Calculated properties

the aqueous conversion of [Zr(NO3)(OH)3(H2O)2] (distorted octahedral, singlet, ligand bound by 1 O) to [Zr(NO3)(OH)3(H2O)] (octahedral, singlet, ligand bound by 2 O) (balanced by liquid water; ligand, in any protonation state: nitrate) was studied in ωB97M-V/SMD//B3LYP-D4 with no outer waters (remark: not checked against measurements), where its standard Gibbs energy change at 25 °C equals 0.3 kJ/mol. Within ωB97M-V/SMD//B3LYP-D4 with no outer waters, the aqueous conversion of [Fe(H2PO2)(H2O)5]²⁺ (octahedral, sextet, ligand bound by 1 O) to [Fe(H3PO2)(OH)(H2O)4]²⁺ (octahedral, sextet, ligand bound by 1 O, protonated at O) (balanced by liquid water; ligand, in any protonation state: hypophosphite) (remark: not checked against measurements) is found to have a standard Gibbs energy change at 25 °C of 3.7 kJ/mol. the aqueous conversion of [ZnF(OH)(H2O)3] (trigonal bipyramidal, singlet) to [ZnF(OH)(H2O)2] (tetrahedral, singlet) (H₂O(l) used to balance the equation) was studied in r2SCAN-D4/SMD//B3LYP-D4 with no outer waters (remark: not checked against measurements), where its standard Gibbs energy change at 25 °C equals -1.0 kJ/mol. the aqueous conversion of [Ru(C2H5O7P2)(OH)(H2O)3]⁻ (octahedral, doublet, ligand bound by 2 phosphoryl O, protonated at alcohol O and phosphoryl O) to [Ru(C2H4O7P2)(H2O)4]⁻ (octahedral, doublet, ligand bound by 2 phosphoryl O, protonated at alcohol O) (balanced by liquid water; ligand, in any protonation state: 1-hydroxyethane-1,1-diphosphonate) was studied in LC-ωPBE-D3(BJ)/SMD//B3LYP-D4 with no outer waters (remark: not checked against measurements), where its standard Gibbs energy change at 25 °C equals 10.0 kJ/mol. Within LC-ωPBE-D3(BJ)/SMD//B3LYP-D4 with no outer waters, the aqueous conversion of [NbO(O2)(OH)2(H2O)2]⁻ (distorted pentagonal bipyramidal, singlet, ligand bound by 2 O) to [NbO(O2)(OH)2(H2O)]⁻ (octahedral, singlet, ligand bound by 2 O) (balanced by liquid water; ligand, in any protonation state: peroxide) (remark: not checked against measurements) is found to have a standard Gibbs energy change at 25 °C of -9.6 kJ/mol. Within PBE0-D3(BJ)/SMD//B3LYP-D4 with no outer waters, the aqueous conversion of [Sr(H3SiO4)(H2O)6]⁺ (distorted dodecahedral, singlet, ligand bound by 1 O and 1 OH, protonated at O ×2 and coordinated O) to [Sr(H3SiO4)(H2O)7]⁺ (dodecahedral, singlet, ligand bound by 1 O, protonated at O ×3) (balanced by liquid water; ligand, in any protonation state: silicate) (remark: not checked against measurements) is found to have a standard Gibbs energy change at 25 °C of 3.5 kJ/mol. Within ωB97M-V/SMD//B3LYP-D4 with no outer waters, the aqueous conversion of [YF3(H2O)4] (capped octahedral, singlet) to [YF3(H2O)3] (octahedral, singlet) (H₂O(l) used to balance the equation) (remark: not checked against measurements) is found to have a standard Gibbs energy change at 25 °C of -2.0 kJ/mol. Within r2SCAN-D4/SMD//B3LYP-D4 with no outer waters, the aqueous conversion of [Bi(H2PO4)(OH)(H2O)4]⁺ (pentagonal pyramidal, singlet, ligand bound by 1 phosphoryl O, protonated at phosphoryl O ×2) to [Bi(HPO4)(H2O)4]⁺ (octahedral, singlet, ligand bound by 2 phosphoryl O, protonated at phosphoryl O) (balanced by liquid water; ligand, in any protonation state: phosphate) (remark: not checked against measurements) is found to have a standard Gibbs energy change at 25 °C of 15.7 kJ/mol. Within LC-ωPBE-D3(BJ)/SMD//B3LYP-D4 with no outer waters, the aqueous conversion of [Hf(NH2O)(OH)3(H2O)2] (distorted pentagonal bipyramidal, singlet, ligand bound by 1 O on N and 1 amine N) to [Hf(NH2O)(OH)3(H2O)] (trigonal prismatic, singlet, ligand bound by 1 O on N and 1 amine N) (balanced by liquid water; ligand, in any protonation state: hydroxylamine) (remark: not checked against measurements) is found to have a standard Gibbs energy change at 25 °C of 4.5 kJ/mol. Within ωB97M-V/SMD//B3LYP-D4 with no outer waters, the aqueous conversion of [Ge(H2SiO4)(OH)4]²⁻ (trigonal bipyramidal, singlet, ligand bound by 1 O, protonated at O ×2) to [GeO(H2SiO4)(OH)2]²⁻ (tetrahedral, singlet, ligand bound by 1 O, protonated at O ×2) (balanced by liquid water; ligand, in any protonation state: silicate) (remark: not checked against measurements) is found to have a standard Gibbs energy change at 25 °C of 10.7 kJ/mol. Within ωB97M-V/SMD//B3LYP-D4 with no outer waters, the aqueous conversion of [Ni(C5H10NO2S)(H2O)3]⁺ (octahedral, triplet, ligand bound by 1 amine N, 1 carboxyl O and 1 thioether S) to [Ni(C5H10NO2S)(H2O)4]⁺ (octahedral, triplet, ligand bound by 1 amine N and 1 thioether S) (balanced by liquid water; ligand, in any protonation state: L-methioninate) (remark: not checked against measurements) is found to have a standard Gibbs energy change at 25 °C of 33.7 kJ/mol. the aqueous conversion of [RuF4(H2O)2]⁻ (octahedral, doublet) to [RuF4]⁻ (square planar, quartet) (H₂O(l) used to balance the equation) was studied in ωB97M-V/SMD//B3LYP-D4 with no outer waters (remark: not checked against measurements), where its standard Gibbs energy change at 25 °C equals 33.7 kJ/mol. Within ωB97M-V/SMD//B3LYP-D4 with no outer waters, the aqueous conversion of [Hf(C3H2O4)2(H2O)3] (distorted pentagonal bipyramidal, singlet, ligand bound by 4 carboxyl O) to [Hf(C3H2O4)(C3H3O4)(OH)(H2O)3] (pentagonal bipyramidal, singlet, ligand bound by 3 carboxyl O, protonated at carboxyl O) (balanced by liquid water; ligand, in any protonation state: malonate) (remark: not checked against measurements) is found to have a standard Gibbs energy change at 25 °C of 13.1 kJ/mol. Within LC-ωPBE-D3(BJ)/SMD//B3LYP-D4 with no outer waters, the aqueous conversion of [Zn(NH3)2(OH)(H2O)2]⁺ (trigonal bipyramidal, singlet) to [Zn(NH3)2(OH)(H2O)]⁺ (tetrahedral, singlet) (H₂O(l) used to balance the equation) (remark: not checked against measurements) is found to have a standard Gibbs energy change at 25 °C of -12.0 kJ/mol. the aqueous conversion of [Si(C2H4NO2)(OH)3] (trigonal bipyramidal, singlet, ligand bound by 1 O on N and 1 carbonyl O, protonated at amide N) to [Si(C2H4NO2)(OH)3] (tetrahedral, singlet, ligand bound by 1 O on N, protonated at amide N) (ligand, in any protonation state: acetohydroxamate) was studied in PBE0-D3(BJ)/SMD//B3LYP-D4 with no outer waters (remark: not checked against measurements), where its standard Gibbs energy change at 25 °C equals 6.9 kJ/mol. the aqueous conversion of [Pb(NO3)(OH)(H2O)2] (roughly square pyramidal, singlet, ligand bound by 2 O) to [Pb(NO3)(OH)] (trigonal pyramidal, singlet, ligand bound by 2 O) (balanced by liquid water; ligand, in any protonation state: nitrate) was studied in r2SCAN-D4/SMD//B3LYP-D4 with no outer waters (remark: not checked against measurements), where its standard Gibbs energy change at 25 °C equals 3.4 kJ/mol.